[optPBE-vdW] Hf₅FeS₆ (P3̄1m, trigonal) (remark: not the ground state): E_form = -1.29 eV atom⁻¹
[AM05] spinel magnesium indium selenide: E_form = -0.69 eV atom⁻¹
[DFT (r2SCAN)] PbPtO₄ (Cmmm, orthorhombic): E_form = -0.79 eV atom⁻¹
[DFT (r2SCAN)] MnCo₅P (P4/mmm, tetragonal) (remark: doubtful): E_form = -0.02 eV atom⁻¹
[DFT (r2SCAN)] Mg₂Zn₄S₅Se (Pmm2, orthorhombic): E_form = -0.97 eV atom⁻¹
[DFT (r2SCAN)] Y₃CuGa₂Al₃ (P6̄2m, hexagonal): E_form = -0.68 eV atom⁻¹
[AM05] NiCoGe2Si2 (R3m): E_form = -0.39 eV atom⁻¹
[rVV10] LuHCl (R3̄m, rhombohedral): E_form = -1.46 eV atom⁻¹
[rVV10] TlSrFCl₂ (P2₁/m, monoclinic): E_form = -2.39 eV atom⁻¹
[r2SCAN+rVV10] orthorhombic Sb2Se3 (Pnma): E_form = -0.29 eV atom⁻¹ [experiment: formation enthalpy = -30.5 kcal/mol (298 K, high-temperature calorimetry)]
[optB88-vdW] W₂Cr₃Fe (Amm2, orthorhombic) (remark: doubtful: it includes the strain energy of another functional's geometry): E_form = 0.13 eV atom⁻¹
[DFT (r2SCAN)] SrTaP₂O₈ (C2/m, monoclinic): E_form = -2.76 eV atom⁻¹
[DFT (LDA)] Cd₂La₂CuAgP₄ (Cm, monoclinic) (remark: doubtful: it includes the strain energy of another functional's geometry): E_form = -0.69 eV atom⁻¹
[DFT (r2SCAN)] MgScNO (P4/mmm): E_form = -2.54 eV atom⁻¹
[SevenNet-l3i5+D3(BJ) (machine-learned potential)] LiNbF₆ (lithium hexafluoroniobate) (Fm3̄m, cubic): E_form = -3.09 eV atom⁻¹
[DFT (r2SCAN)] ordered Sr₀.₅Ca₀.₅I₀.₂₅Br₁.₇₅ (Cm, monoclinic) (remark: doubtful: it includes the strain energy of another functional's geometry): E_form = -2.41 eV atom⁻¹
[PET-MAD-S 1.6 (machine-learned potential)] Ag₂PbCl₄ (C2/m, monoclinic): E_form = -0.95 eV atom⁻¹
[r2SCAN+rVV10] ordered TiPtGe₀.₇₅Si₀.₂₅ (Pmm2, orthorhombic) (remark: doubtful: it includes the strain energy of another functional's geometry): E_form = -0.99 eV atom⁻¹
[GAM] CaPdGe (P6₃/mmc, hexagonal) (remark: doubtful: it relaxed to a cell whose proportions differ from the given one's by over 8%): E_form = -0.43 eV atom⁻¹
[r2SCAN+D3(BJ)] Ti₃AgGa₂ (P4/mmm, tetragonal): E_form = -0.36 eV atom⁻¹
[PET-MAD-S 1.6 (machine-learned potential)] In₅GaAs₃P₃ (P3m1, trigonal): E_form = -0.38 eV atom⁻¹
[DFT (r2SCAN)] Ba4ZnAl (P4/mmm): E_form = -0.14 eV atom⁻¹
[PET-OMAD-S (machine-learned potential)] In2AlGaTe4 (P1): E_form = -0.26 eV atom⁻¹
[hybrid DFT (HSE06)] CdAs₂ (cadmium diarsenide) (I4₁22, tetragonal) (remark: doubtful: it includes the strain energy of another functional's geometry): E_form = -0.16 eV atom⁻¹ [experiment: formation enthalpy = -17.5 kJ/mol, or -0.0605 eV/atom (tetragonal, 298 K)]
[BEEF-vdW] NbWTi₂Si₄ (Pmm2, orthorhombic) (remark: doubtful: it includes the strain energy of another functional's geometry): E_form = -0.31 eV atom⁻¹
[DFT (r2SCAN)] BaScAgS₂Se (Cmcm, orthorhombic): E_form = -1.71 eV atom⁻¹
[DFT (r2SCAN)] Sr₃GaO (Pm3̄m, cubic): E_form = -1.38 eV atom⁻¹
[optB88-vdW] ZnCdAl2I8 (P1) (remark: doubtful: it includes the strain energy of another functional's geometry): E_form = -0.93 eV atom⁻¹
[RPA@r2SCAN] ordered ScTe₀.₅Se₀.₅ (R3̄m, rhombohedral): E_form = -1.51 eV atom⁻¹
[DFT (r2SCAN)] GdMoN3 (Cmcm): E_form = -1.05 eV atom⁻¹
[PET-OMat-S (machine-learned potential)] ZrTi3C4 (Pmmm): E_form = -0.82 eV atom⁻¹
[SevenNet-0 (machine-learned potential)] Ga3P2Sb (Cm): E_form = -0.29 eV atom⁻¹